Computed values

3C-SiC, Mo_Si center, defect charge +2, concentration 1e20 cm⁻³, carrier-phonon scattering not included / r2SCAN + T-matrix and Boltzmann transport (remark: this method missed its lab check on dopants that give free carriers; the defect's scattering is probably a little low; may not be converged in the phonon mesh) / lattice thermal conductivity at 200 K: 281 W/(m K) / lattice thermal conductivity at 400 K: 162 W/(m K) / lattice thermal conductivity at 600 K: 118 W/(m K)
diamond cubic Si (Fd-3m), Ge on Si's site, neutral, 1e20 defects/cm³ / PBEsol (partly with r2SCAN force constants) + T-matrix and Boltzmann transport (remark: the same calculation in r2SCAN missed its lab check) / lattice thermal conductivity at 200 K: 132 W/(m K) / lattice thermal conductivity at 400 K: 63.5 W/(m K) / lattice thermal conductivity at 600 K: 42.2 W/(m K)
AlN, C_Al center, charge state -1, off-center C, free-carrier scattering neglected, defect concentration 1×10²⁰ cm⁻³, directionally averaged / HSE06 (partly with r2SCAN force constants) + T-matrix and Boltzmann transport (remark: the same calculation in r2SCAN missed its lab check on dopants that give free carriers; the defect's scattering is probably a little low) / lattice thermal conductivity at 200 K: 281 W/(m K) / lattice thermal conductivity at 400 K: 132 W/(m K) / lattice thermal conductivity at 600 K: 90.6 W/(m K)
diamond (C), Fe_i center, charge q = 0, 2S = 2, n_def = 1×10²⁰ cm⁻³ / PBEsol (partly with r2SCAN force constants) + T-matrix and Boltzmann transport (remark: the same calculation in r2SCAN missed its lab check; leaves out scattering by the defect's spin or reorientation; from a small supercell, whose images affect the defect strongly) / lattice thermal conductivity at 200 K: 735 W/(m K) / lattice thermal conductivity at 400 K: 343 W/(m K) / lattice thermal conductivity at 600 K: 302 W/(m K)
MgO (Fm-3m), Sc on Mg's site, charge +1, no free-carrier scattering, 1e20 defects/cm³ / HSE06 (partly with r2SCAN force constants) + T-matrix and Boltzmann transport (remark: the same calculation in r2SCAN missed its lab check on dopants that give free carriers; the defect's scattering is probably a little low) / lattice thermal conductivity at 200 K: 78.0 W/(m K) / lattice thermal conductivity at 400 K: 36.3 W/(m K) / lattice thermal conductivity at 600 K: 23.0 W/(m K)
ZnInGaO4 (R3m), Co on Ga's site, ordered model, neutral, 2 unpaired electrons, 1e20 defects/cm³, averaged over directions / r2SCAN + T-matrix and Boltzmann transport (remark: this method missed its lab check; leaves out scattering by the defect's spin or reorientation; the real, disordered material conducts heat much less well) / lattice thermal conductivity at 200 K: 42.3 W/(m K) / lattice thermal conductivity at 400 K: 17.0 W/(m K) / lattice thermal conductivity at 600 K: 10.7 W/(m K)
bixbyite In2O3, Ca_In center, In site with C2 symmetry, charge state -1, free-carrier scattering neglected, defect concentration 1 × 10²⁰ cm⁻³ / HSE06 (partly with r2SCAN force constants) + T-matrix and Boltzmann transport (remark: the same calculation in r2SCAN missed its lab check on dopants that give free carriers; the defect's scattering is probably a little low) / lattice thermal conductivity at 200 K: 20.6 W/(m K) / lattice thermal conductivity at 400 K: 8.98 W/(m K) / lattice thermal conductivity at 600 K: 6.06 W/(m K)
GaAs, Er_Ga center, neutral charge state, defect density 1×10²⁰ cm⁻³ / r2SCAN + T-matrix and Boltzmann transport (remark: this method missed its lab check) / lattice thermal conductivity at 200 K: 27.4 W/(m K) / lattice thermal conductivity at 400 K: 16.1 W/(m K) / lattice thermal conductivity at 600 K: 11.5 W/(m K)
cubic BP, N_P center, neutral charge state, defect density 1×10²⁰ cm⁻³ / r2SCAN + T-matrix and Boltzmann transport (remark: this method missed its lab check) / lattice thermal conductivity at 200 K: 642 W/(m K) / lattice thermal conductivity at 400 K: 257 W/(m K) / lattice thermal conductivity at 600 K: 164 W/(m K)
zinc-blende AlP (F-43m), F on P's site, charge +2, F relaxed off the site, no free-carrier scattering, 1e20 defects/cm³ / HSE06 (partly with r2SCAN force constants) + T-matrix and Boltzmann transport (remark: the same calculation in r2SCAN missed its lab check on dopants that give free carriers; the defect's scattering is probably a little low) / lattice thermal conductivity at 200 K: 56.4 W/(m K) / lattice thermal conductivity at 400 K: 33.0 W/(m K) / lattice thermal conductivity at 600 K: 24.4 W/(m K)
α-Ga2O3 (R-3c), C_O center, charge state +4, off-site C (interstitial–vacancy-like), free-carrier scattering neglected, defect concentration 1×10²⁰ cm⁻³, directionally averaged / HSE06 (partly with r2SCAN force constants) + T-matrix and Boltzmann transport (remark: the same calculation in r2SCAN missed its lab check on dopants that give free carriers; the defect's scattering is probably a little low) / lattice thermal conductivity at 200 K: 12.3 W/(m K) / lattice thermal conductivity at 400 K: 7.28 W/(m K) / lattice thermal conductivity at 600 K: 5.38 W/(m K)
cubic BN, Be_B center, defect charge -1, concentration 1e20 cm⁻³, carrier-phonon scattering not included / r2SCAN + T-matrix and Boltzmann transport (remark: this method missed its lab check on dopants that give free carriers; the defect's scattering is probably a little low) / lattice thermal conductivity at 200 K: 1410 W/(m K) / lattice thermal conductivity at 400 K: 524 W/(m K) / lattice thermal conductivity at 600 K: 376 W/(m K)
baddeleyite-type HfO2, C_O center, O site with CN = 3, charge q = +4, C off-site after optimization, akin to a close interstitial–vacancy pair, carrier scattering excluded, defect conc. 1E20/cm³, directional avg. / PBEsol (partly with r2SCAN force constants) + T-matrix and Boltzmann transport (remark: the same calculation in r2SCAN missed its lab check on dopants that give free carriers; the defect's scattering is probably a little low; the host's anharmonic force constants fit less well than usual) / lattice thermal conductivity at 200 K: 12.2 W/(m K) / lattice thermal conductivity at 400 K: 7.10 W/(m K) / lattice thermal conductivity at 600 K: 5.21 W/(m K)
zinc-blende InP (F-43m), Ta on In's site, neutral, 2 unpaired electrons, 1e20 defects/cm³ / r2SCAN + T-matrix and Boltzmann transport (remark: this method missed its lab check; leaves out scattering by the defect's spin or reorientation) / lattice thermal conductivity at 200 K: 59.1 W/(m K) / lattice thermal conductivity at 400 K: 30.7 W/(m K) / lattice thermal conductivity at 600 K: 19.4 W/(m K)
zinc-blende BAs, In_B center, neutral charge state, defect density 1×10²⁰ cm⁻³ / PBEsol (partly with r2SCAN force constants) + T-matrix and Boltzmann transport (remark: the same calculation in r2SCAN missed its lab check; from a small supercell, whose images affect the defect strongly) / lattice thermal conductivity at 200 K: 170 W/(m K) / lattice thermal conductivity at 400 K: 115 W/(m K) / lattice thermal conductivity at 600 K: 92.5 W/(m K)
GaP, Cl_P center, defect charge +2, concentration 1e20 cm⁻³, carrier-phonon scattering not included / r2SCAN + T-matrix and Boltzmann transport (remark: this method missed its lab check on dopants that give free carriers; the defect's scattering is probably a little low) / lattice thermal conductivity at 200 K: 52.2 W/(m K) / lattice thermal conductivity at 400 K: 28.9 W/(m K) / lattice thermal conductivity at 600 K: 20.7 W/(m K)